Computed values

RPBE//rev-vdW-DF2 run on loss of one H atom from adsorbed CH3CHC to the Mo(110) surface, leaving CH2CHC* and H* finished: activation barrier from the adsorbed reactant = 0.49 eV
HSE06 run on chlorine atom replacing sulfur in a free-standing 2H-MoS2 monolayer (remark: such values missed their lab check) finished: transition level above valence band (+1/0) = 1.38 eV, transition level below conduction band (+1/0) = 0.84 eV, transition level relative to the vacuum level (+1/0) = -4.99 eV, transition level above valence band (0/-1) = 2.34 eV, transition level below conduction band (0/-1) = -0.12 eV, transition level relative to the vacuum level (0/-1) = -4.04 eV
r2SCAN+rVV10 run on a free-standing (110) film of 6 cation layers cut from tetragonal (P42/nmc) HfO2, indexed on a 3.6 × 3.6 × 5.2 Å cell, with 1 × (O replaced by NH) on each face per 26 Å² cell (remark: not checked against measurements; the film left that phase as it relaxed, and what it became depends on the search) finished: mean bond length of NH bound to 2 cations (at the surface) = 2.12 Å, mean Bader charge of NH bound to 2 cations (at the surface) = -1.16 e, mean bond length of O bound to 2 cations (at the surface) = 2.01 Å, mean Bader charge of O bound to 2 cations (at the surface) = -1.28 e, mean bond length of O bound to 3 cations (at the surface) = 2.07 Å, mean Bader charge of O bound to 3 cations (at the surface) = -1.31 e
ωB97M-V/C-PCM//B3LYP-D4 with no outer waters and a literature proton hydration energy run on the aqueous equilibrium [Ru(C6H5O2)(H2O)4]²⁺ ⇌ [Ru(C6H4O2)(H2O)4]⁺ + H⁺, ligand, in any protonation state: catecholate (remark: the same calculation in ωB97M-V/SMD missed its lab check) finished: pKa at 25 °C = -8.0
r2SCAN+rVV10 run on monoclinic ZrO2 (P21/c) alloyed with In and Nb at 6.25% and 6.25% of the metal sites, respectively, stress-free, one quasi-random Zr28In2Nb2O64 cell finished: effective coordination number of O = 3.4, mean bond length of O = 2.136 Å
HSE06 run on interstitial H near the interface of monoclinic HfO2(001) on amorphous SiO2, 6.3 Å into the amorphous SiO2 from interface 1, bonded to 1 O at charge +1, bonded to 1 Si at charge -1, Fermi level at the VBM of monoclinic HfO2, against H2 molecules (remark: one site in one model; its depth differs with its charge; not checked against measurements) finished: formation energy (charge -1) = 5.62 eV
rev-vdW-DF2 run on PdAl (space group P213), (201) surface, outer planes as cut: Al/Al/Al/Pd at depths of 0.0/0.4/0.7/0.9 Å (remark: not checked against measurements) finished: surface energy (at mid-range chemical potentials) = 1.78 J/m², surface energy (Al-poor limit) = 1.91 J/m², surface energy (Al-rich limit) = 1.64 J/m²
r2SCAN+rVV10 run on α-quartz SiO2(0001) with 9.7 F per nm², band of the Si-F stretch of F bonded to Si (the higher in wavenumber of 2 such; one mode per cell), 1.4 nm² cell (remark: not checked against measurements) finished: infrared intensity (per cell, field normal to the surface) = 490 km/mol